Task: estimate the DFT-PBEsol result for Ag3Ge (space group P63/mmc, No. 194).
Answer: density of states within about 0.4 eV of the Fermi level 0.288 states/eV per atom

Q: What does DFT-PBEsol give for Ir3TiLa2Si4 (space group P-4m2, No. 115)?
A: The density of states within about 0.4 eV of the Fermi level is 0.646 states/eV per atom.

Q: What does DFT-r2SCAN give for a neutral O interstitial in MgY2Sn9 (space group P4/mmm) (24-atom cell)?
A: The density of states within about 0.4 eV of the Fermi level is 0.424 states/eV per atom.

Q: What does r2SCAN+SOC give for Mg substituting for Ti in TiAgZn6 (space group P4/mmm) (1 in 4)?
A: The density of states within about 0.4 eV of the Fermi level is 0.337 states/eV per atom.

Task: estimate the DFT-PBEsol result for Mg_Al^{0} (site 2 of 4) in Al8LaMg3 (space group P3, No. 143) (cell size N_atoms = 36).
Answer: density of states within about 0.4 eV of the Fermi level 0.435 states/eV per atom

Q: What does DFT-r2SCAN give for NbTiHf2Si8 (space group C222, No. 21)?
A: The density of states within about 0.4 eV of the Fermi level is 0.253 states/eV per atom.

Q: What does r2SCAN+rVV10 give for As_Ge in In3IrCa3Ge2 (space group P31m, No. 157) (substituted fraction x = 1/6)?
A: The density of states within about 0.4 eV of the Fermi level is 0.474 states/eV per atom.

Q: What does optB86b-vdW give for C_B^{0} in RhYBC (space group P4/nmm, No. 129) (cell size N_atoms = 32)?
A: The density of states within about 0.4 eV of the Fermi level is 0.418 states/eV per atom.

Q: What does OFR2 give for a neutral Pt interstitial in PtAu4 (space group I4/m) (30-atom cell)?
A: The density of states within about 0.4 eV of the Fermi level is 0.415 states/eV per atom.

Q: What does LDA (VWN) give for Nb_Zr (site 2 of 2) in ordered Hf0.2Zr0.8N (space group I4/mmm, No. 139) (25% Nb doping) (remark: doubtful: the average over energy may be far from the value at the Fermi level itself, and can even change the other way)?
A: The density of states within about 0.4 eV of the Fermi level is 0.330 states/eV per atom.

Task: estimate the DFT-r2SCAN result for Mn11Si5 (space group Pm-3m, No. 221).
Answer: density of states within about 0.4 eV of the Fermi level 0.606 states/eV per atom, spin polarisation near the Fermi level -54.83 % and largest spin moment on one atom 1.756 μB

Q: What does DFT-HSE06 give for Al_Zn (next to 4 Hf, 4 Y and 3 Zn) in Zn2Hf3Y2 (space group R3m, No. 160) (substituted fraction x = 1/8)?
A: The density of states within about 0.4 eV of the Fermi level is 0.541 states/eV per atom.

Q: What does DFT-PBEsol give for a neutral Ta vacancy (15-fold site) in Ta4V3 (space group P6/mmm) (28-atom cell)?
A: The density of states within about 0.4 eV of the Fermi level is 1.135 states/eV per atom.

Task: estimate the DFT-PBEsol result for Mo_Si (12-fold site) in TiSi2 (space group C2/c, No. 15) (substituted fraction x = 1/20).
Answer: density of states within about 0.4 eV of the Fermi level 0.383 states/eV per atom

Q: What does DFT-PBEsol give for ordered Co3Si1.5Ge0.5 (space group Cm, No. 8)?
A: The density of states within about 0.4 eV of the Fermi level is 0.559 states/eV per atom and the energy of mixing from Co3Si2 and Co3Ge2 in the P-3m1 structure is 8.487 meV/atom.

Task: estimate the DFT-PBEsol result for Sn_Mg^{0} (next to 7 Mg and 5 Sn) in Sn3Mg4 (space group Immm, No. 71) (cell size N_atoms = 35).
Answer: density of states within about 0.4 eV of the Fermi level 0.421 states/eV per atom